Within r²SCAN+rVV10, Al(acac)3 adsorbed on the clean Cu(111) surface (adsorbed as the whole molecule, 0.67 per square nanometre) (remark: this method missed its lab check) is found to have an adsorption energy (negative if bound) of -1.13 eV. (3-dimethylaminopropyl)dimethylindium adsorbed on bare wurtzite ZnO(10-10) (coverage 0.75 per nm², intact) was studied in ωB97M-V//r²SCAN+rVV10 (remark: not checked against measurements; partly dissociated, with a bond stretched by over 18%), where its adsorption energy (negative if bound) equals -2.40 eV. Within r²SCAN+rVV10, TiCl4 adsorbed on chlorinated rutile TiO2(110) with 2.6 terminal and 2.6 bridging Cl per nm² (adsorbed as the whole molecule, 0.87 per square nanometre) (remark: not checked against measurements; depends on the slab's thickness) is found to have an adsorption energy (negative if bound) of -0.66 eV. Within rev-vdW-DF2, MoF6 adsorbed on Mo(110) precovered with 5.3 CH3 per nm² (1.12 nm² cell) (remark: this method missed its lab check on clean surfaces) is found to have an adsorption energy (negative if bound) of -2.63 eV. Within RPA@PBEsol//r²SCAN+rVV10, EtSH adsorbed on Ru(0001), with a quarter layer of O in hcp hollows (2×2) (adsorbed as the whole molecule, 0.99 per square nanometre) (remark: not checked against measurements) is found to have an adsorption energy (negative if bound) of -1.41 eV. Within RPA@PBEsol//r²SCAN+rVV10, InMe3 adsorbed on α-cristobalite SiO2(101) with 2.4 OSiMe3 and 2.4 OH per nm² (coverage 0.61 per nm², intact) (remark: not checked against measurements; distant slab atoms move, so it may depend on the cell's size; one of several forms of this termination) is found to have an adsorption energy (negative if bound) of -0.36 eV. pyridine adsorbed on fluorinated α-Al2O3(0001), with 15.3 bridging F per nm² (adsorbed as the whole molecule, 0.73 per square nanometre) was studied in RPBE-D3//r²SCAN+rVV10 (remark: not checked against measurements), where its adsorption energy (negative if bound) equals -0.36 eV. Within HSE06-D3//r²SCAN+rVV10, benzotriazole adsorbed on amorphous Si3N4 with 4.3 NH2 and 4.3 NH per nm² (coverage 0.86 per nm², intact) (remark: not checked against measurements; one small patch, and a learned potential made the glass; the surface is metastable, as it has a lower form) is found to have an adsorption energy (negative if bound) of -1.16 eV. EtOH adsorbed on Si(111), with one H on each top Si atom (adsorbed as the whole molecule, 0.87 per square nanometre) was studied in RPBE-D3//r²SCAN+rVV10 (remark: not checked against measurements), where its adsorption energy (negative if bound) equals -0.21 eV. Within ωB97M-V//r²SCAN+rVV10, atomic oxygen adsorbed on the GaAs(110) surface with one OH on each topmost Ga atom and one H on each topmost As atom (adsorbate density 0.74 nm^-2) (remark: not checked against measurements; the surface is metastable, as it has a lower form; at best metastable, as a reacted form is lower in r2SCAN+rVV10; a bond of the surface opens) is found to have an adsorption energy (negative if bound) of -4.31 eV and an adsorption energy (against half a free O2 molecule) of -1.63 eV. Within RPBE-D3//r²SCAN+rVV10, CF4 adsorbate on a clean MgO(100) substrate (adsorbed as the whole molecule, 0.71 per square nanometre) (remark: not checked against measurements) is found to have an adsorption energy (negative if bound) of -0.14 eV. HCl on the monoclinic ZrO2(-111) facet, hydroxylated with 2.3 terminal and 2.3 bridging OH per nm² and carrying 2.3 H2O per nm² (adsorbed as the whole molecule, 0.75 per square nanometre) was studied in RPBE-D3//r²SCAN+rVV10 (remark: not checked against measurements; at best metastable, as a reacted form is lower in r2SCAN+rVV10), where its adsorption energy (negative if bound) equals -0.39 eV.